Compound	Space group	System	Theory	Computed direct band gap [eV]	experiment
β-KrF2	P42/mnm	at 3 GPa	rev-vdW-DF2	2.584	-
BaTiAs₂O₈	P3̄, No. 147	(0001)-plane biaxial strain: +3%	ωB97X	9.688	-
Rb₂SrCdP₂	P4̄m2, No. 115	-	HSE06	1.481	-
MgGeIn2Ga2O8	Cm	-	mBJ	3.421	-
PbSnTe₂	P4/mmm, No. 123	-	HSEsol	0.304	-
C2H2Cl4	P21/c	-	LDA	5.042	-
InAl₅Sb₆	Pm, No. 6	(001)-plane biaxial strain: +0.5%	HSE06@PBE	1.738	-
InS	P3̄m1, No. 164	-	v2-sregTM	1.069	InS (β, orthorhombic): smallest direct gap = 2.58 eV
Al₃VO₇	R3m, No. 160	-	SCAN+rVV10	3.759	-
K2NaLaF6	I4/m	-0.75% biaxial strain in the (001) plane	HSE06	8.372	-
LiTaRuSi	F-43m	-	GW (G0W0 from r2SCAN)	2.084	-
Li₂HgSnSSe₃	Cm, No. 8	-	PBEsol0	2.405	-
BS	P3̄m1, No. 164	-	revPBE0	5.215	-
SrLa2TiO6	R-3	on the lattice of SrLa2SnO6	RS-DDH	5.160	-
C₇H₅Br₂NO₂	P1̄, No. 2	P = 1 GPa	DD-RSH-CAM	5.105	-
C₂H₉N₄Se₄P	Cc, No. 9	-	HISS	3.650	-
AlSbSiS	P3m1, No. 156	-	HSE06+D3(BJ)	1.470	-
NaTaF6	P42/mcm	-	PBEsol	6.287	-
LaInS₂	R3̄m, No. 166	-	WC	2.010	-
Al₂SSe₂	I4₁md, No. 109	-	PBEsol	2.466	-
Ba₄Bi₂O	I4mm, No. 107	-	LDA	0.509	-
cubic BaTiO3	Pm-3m	-2.4% biaxial strain in the (001) plane, other dimensions held	GW (G0W0 from PBE)	3.239	unstrained BaTiO3 (Pm-3m): band gap = 3.41 eV (thermal gap from high-temperature equilibrium conductivity (above 600 C), conductivity minimum vs PO2)
C₂Br₃N	P2₁/c, No. 14	P = 1.5 GPa	rVV10	2.440	-
CdGeI₄	C2/m, No. 12	P = 4 GPa	HSE06	2.630	-